DFT results

Within LC-ωPBE-D3(BJ)/SMD//B3LYP-D4, the water-induced splitting of the Si–N linkage of Si(OH)₃-N(SiH₃)₂ (a molecular model of silicon nitride) in aqueous media (associative route in pure H₂O, 3 explicit waters in addition to the reactants) (remark: this method missed its lab check; ωB97M-V's Si-N barriers are far below those from measured etch rates) is found to have a Gibbs free energy barrier at 25 °C (largest rise from the reactants or any preceding minimum) of 98.0 kJ/mol and a common logarithm of the transition-state theory (TST) rate per bond per second in pure water at 25 °C of -4.4.
the aqueous cleavage of the Si-O bond of SiF3-OB(OH)3⁻ (a cluster model of borosilicate glass) by F⁻ (1 M etchant, 3 more waters treated explicitly, associative channel, distinct from the lowest-lying path found) was studied in LC-ωPBE-D3(BJ)/SMD//B3LYP-D4 (remark: this method missed its lab check; continuum solvation is poor at so high a charge), where its Gibbs free energy barrier at 25 °C (largest rise from the reactants or any preceding minimum) equals 51.3 kJ/mol.
Within ωB97M-V/SMD//B3LYP-D4, the hydrolytic cleavage of Si(OSiH₃)₂(CH₃)-OSiH₃ (model cluster for low-k SiOCH) at its Si–O bond with the aid of H₂SO₄ in aqueous medium (extra explicit H2O: 3, etchant: 1 mol/L, preassociated, mechanism: associative, path: alternative to lowest found) (remark: this method missed its lab check) is found to have a Gibbs free energy barrier at 25 °C (largest rise from the reactants or any preceding minimum) of 92.0 kJ/mol.
hydrolytic cleavage of the titanium–oxygen bond of the TiO₂ model compound Ti(OH)₃-OTi(OH)₃ by H₃O⁺ in aqueous acid (with 3 extra water molecules treated explicitly, 1 mol L⁻¹ etchant, via hydrolysis) was studied in LC-ωPBE-D3(BJ)/SMD//B3LYP-D4 (remark: this method missed its lab check; the metal has fewer neighbors than in many solids, so may react far more easily than its film; the metal may hold too few waters; ωB97M-V's barriers on metals are below measured ones; forms with a further bridge, which can be much lower, were left out), where its Gibbs free energy barrier at 25 °C (largest rise from the reactants or any preceding minimum) equals 44.8 kJ/mol and its per-bond log10 TST rate (rate in s⁻¹) for 1 M etchant at T = 25 °C equals 4.9.
Si–C bond cleavage in the low-k organosilicate cluster model Si(OH)₃–CH₃ by two HF molecules in aqueous solution (associative reaction path, 1 M etchant as a preformed complex, 3 added explicit waters) was studied in ωB97M-V/SMD//B3LYP-D4 (remark: this method missed its lab check), where its Gibbs free energy barrier at 25 °C (largest rise from the reactants or any preceding minimum) equals 167.6 kJ/mol and its log10(k_Eyring/s⁻¹) per bond at 25 °C with 1 mol/L pre-associated etchant equals -16.6.
Within ωB97M-V/C-PCM//B3LYP-D4, the breaking of the germanium–germanium bond in GeH(SiH₃)₂-GeH₃ (a molecular model of SiGe) by the HF₂⁻ ion in water (3 extra explicit H2O, [etchant] = 1 M, direct, adduct-free alternative to the lowest pathway found) (remark: this method missed its lab check; ωB97M-V's barriers for Ge and SiGe are far above those from measured etch rates) is found to have a Gibbs free energy barrier at 25 °C (largest rise from the reactants or any preceding minimum) of 173.2 kJ/mol.
the aqueous cleavage of the Ge-F bond of [GeF5-F]²⁻ by acid hydrolysis with H3O⁺ (3 further explicit waters, etchant at 1 mol/L, an alternative to the lowest path found, dissociative path) was studied in LC-ωPBE-D3(BJ)/SMD//B3LYP-D4 (remark: this method missed its lab check; the vibrations don't confirm a saddle), where its Gibbs free energy barrier at 25 °C (largest rise from the reactants or any preceding minimum) equals 80.1 kJ/mol.
hydrolysis of the Si–O bond in the SiO₂ cluster model SiF₃-OSi(OH)F₂ by H2O in aqueous solution (associative route in pure H₂O, 3 explicit waters in addition to the reactants) was studied in ωB97M-V/SMD//B3LYP-D4 (remark: this method missed its lab check), where its Gibbs free energy barrier at 25 °C (largest rise from the reactants or any preceding minimum) equals 26.3 kJ/mol and its common logarithm of the transition-state theory (TST) rate per bond per second in pure water at 25 °C equals 8.2.